DFT results

the bond scission of adsorbed ZnCl2 that gives ZnCl* and Cl* on nickel (111) was studied in rev-vdW-DF2 (remark: this method missed its lab check), where its activation barrier from the adsorbed reactant equals 0.05 eV and its energy of the transition state relative to the gas-phase reactant equals -1.64 eV. Within optB88-vdW//rev-vdW-DF2, cyclo[CCCH2CH2CCHCH2CH]* → cyclo[CCCH2CH2CCCH2CH]* + H* on Rh(211) (remark: the same calculation in rev-vdW-DF2 missed its lab check) is found to have an activation barrier from the adsorbed reactant of 0.39 eV. Within r²SCAN+rVV10//rev-vdW-DF2, breakdown of P(CH3)3 already adsorbed on copper (111) into P(CH3)2* and CH3* (remark: the same calculation in rev-vdW-DF2 missed its lab check) is found to have an activation barrier from the adsorbed reactant of 1.66 eV and an energy of the transition state relative to the gas-phase reactant of -0.11 eV. the bond scission of adsorbed CH3CHNHCH3 that gives CH3CNHCH3* and H* on iridium (111) was studied in rev-vdW-DF2 (remark: this method missed its lab check), where its activation barrier from the adsorbed reactant equals 0.46 eV. the reaction C2* → 2 C* on Mo(110) precovered with 10.7 O per nm² (1.12 nm² cell) was studied in rev-vdW-DF2 (remark: this method missed its lab check on clean surfaces' barriers; the layer rearranges into a higher form than its reference, and a lower one may exist; the layer has a lower arrangement that the search missed), where its activation barrier from the adsorbed reactant equals 0.69 eV. the bond-breaking step that turns adsorbed AlH(CH3)F into adsorbed AlH(CH3) plus fluorine adatom on Al/Rh-terminated RhAl(110) was studied in r²SCAN+rVV10//rev-vdW-DF2 (remark: the same calculation in rev-vdW-DF2 missed its lab check; the saddle has no imaginary mode on a rigid slab), where its activation barrier from the adsorbed reactant equals 1.00 eV and its energy of the transition state relative to the gas-phase reactant equals -2.10 eV. the bond-breaking step that turns adsorbed SiH2Cl2 into adsorbed SiH2Cl plus chlorine adatom on Co/Si-terminated CoSi(100) was studied in rev-vdW-DF2 (remark: this method missed its lab check; it probably has a faster way to split), where its activation barrier from the adsorbed reactant equals 0.42 eV and its energy of the transition state relative to the gas-phase reactant equals -1.24 eV. Within optB88-vdW//rev-vdW-DF2, the dissociation step *IrH(PF3) → *IrH + *PF3 on the (110) facet of IrAl terminated by both Al and Ir (remark: the same calculation in rev-vdW-DF2 missed its lab check; only an estimate, as no saddle converged) is found to have an activation barrier from the adsorbed reactant of 1.13 eV. the reaction cyclo[C(C(C)(CH2))CHCC(C)CHCH]* → CH2C(C)C(CHC)CHCHCC* on Ru(10-11) was studied in r²SCAN+rVV10//rev-vdW-DF2 (remark: the same calculation in rev-vdW-DF2 missed its lab check), where its activation barrier from the adsorbed reactant equals 0.56 eV. the bond scission of adsorbed CH3CH that gives CH2CH* and H* on cobalt (0001) was studied in RPBE//rev-vdW-DF2, where its activation barrier from the adsorbed reactant equals 0.60 eV. the reaction Al(N(CH3)2)(acac)* → Al(acac)* + N(CH3)2* on Al-terminated RuAl(100) (acac: acetylacetonate) was studied in optB88-vdW//rev-vdW-DF2 (remark: the same calculation in rev-vdW-DF2 missed its lab check), where its activation barrier from the adsorbed reactant equals 1.17 eV. Within RPBE//rev-vdW-DF2, AlH2(CH3)(ads) → AlH2(ads) + CH3(ads) on Al3Ta(110) with Al termination is found to have an activation barrier from the adsorbed reactant of 0.99 eV and an energy of the transition state relative to the gas-phase reactant of -0.71 eV.